CaPt2As (space group No. 122), on the lattice of BaPt2As by DFT-PBEsol → electronic DOS in a window of about ±0.2 eV centered on the Fermi energy 0.423 states/eV per atom
IrAl8 (space group No. 139), -2.25% biaxial strain in the (110) plane by DFT-HSE06 → electronic DOS in a window of about ±0.2 eV centered on the Fermi energy 0.353 states/eV per atom, strain energy per atom 11.21 meV atom⁻¹, mean in-plane normal stress in the tension-positive convention -5.611 GPa
Cu2Pd5 (space group C2/m) by DFT-PBEsol → electronic DOS in a window of about ±0.2 eV centered on the Fermi energy 1.234 states/eV per atom
WMo (space group No. 35), +3% biaxial strain in the (001) plane, other dimensions held by DFT-PBEsol → electronic DOS in a window of about ±0.2 eV centered on the Fermi energy 0.583 states/eV per atom, strain energy per atom 54.48 meV atom⁻¹, mean in-plane normal stress in the tension-positive convention 17.72 GPa
WVTe4 (space group No. 8) by r²SCAN+SOC → electronic DOS in a window of about ±0.2 eV centered on the Fermi energy 0.418 states/eV per atom
Hf3VMoC5 (space group No. 8), on the lattice of Ti3VMoC5 by DFT-r2SCAN → electronic DOS in a window of about ±0.2 eV centered on the Fermi energy 0.258 states/eV per atom
Fe6Si (space group No. 166), at 2.5 GPa by OFR2 → electronic DOS in a window of about ±0.2 eV centered on the Fermi energy 0.824 states/eV per atom, degree of spin polarisation around EF 14.70 %, largest atomic spin magnetic moment 2.283 μB
Fe4Ni2GaGe (space group P-4m2) by r²SCAN-L → electronic DOS in a window of about ±0.2 eV centered on the Fermi energy 0.458 states/eV per atom, degree of spin polarisation around EF -10.34 %, largest atomic spin magnetic moment 2.714 μB
Co2NiCu (space group P4mm) by DFT-HSE06 → electronic DOS in a window of about ±0.2 eV centered on the Fermi energy 0.327 states/eV per atom, degree of spin polarisation around EF -40.49 %, largest atomic spin magnetic moment 2.127 μB
Mg2Co2CuO5 (space group Amm2) by DFT-PBEsol (remark: doubtful: it relaxed to a cell whose proportions differ from the given one's by over 8%) → electronic DOS in a window of about ±0.2 eV centered on the Fermi energy 0.654 states/eV per atom, degree of spin polarisation around EF -64.62 %, largest atomic spin magnetic moment 1.543 μB
Mn3FePt4 (space group No. 123) by DFT (LDA) (remark: not the ground state; doubtful: the cell isn't fully relaxed) → electronic DOS in a window of about ±0.2 eV centered on the Fermi energy 1.336 states/eV per atom, degree of spin polarisation around EF 41.52 %, largest atomic spin magnetic moment 2.583 μB
Nb4W2CoAg (space group R-3m), on the lattice of Nb4W2CoCu by DFT-PBEsol → electronic DOS in a window of about ±0.2 eV centered on the Fermi energy 0.720 states/eV per atom, degree of spin polarisation around EF 16.29 %, largest atomic spin magnetic moment 0.963 μB
B2 CoFe by WC → electronic DOS in a window of about ±0.2 eV centered on the Fermi energy 0.818 states/eV per atom, avg. Fermi velocity vF 3.677 10⁵ m/s, degree of spin polarisation around EF -61.60 %, largest atomic spin magnetic moment 2.736 μB; vs lab value: ordered moment = 2.8 μB (for Fe, ordered alloy, approximate, neutron diffraction and magnetization)
Ge3Si2C (space group No. 8), at 3 GPa by DFT-PBEsol → electronic DOS in a window of about ±0.2 eV centered on the Fermi energy 0.102 states/eV per atom
Eu2InBi5 (space group No. 139) by MS-PBEl (remark: not the ground state) → electronic DOS in a window of about ±0.2 eV centered on the Fermi energy 0.760 states/eV per atom, degree of spin polarisation around EF 34.79 %, largest atomic spin magnetic moment 6.559 μB
Ta3Ru3Pd2 (space group No. 47), -1.5% biaxial strain in the (100) plane by DFT-r2SCAN → electronic DOS in a window of about ±0.2 eV centered on the Fermi energy 0.691 states/eV per atom, strain energy per atom 8.497 meV atom⁻¹, mean in-plane normal stress in the tension-positive convention -6.011 GPa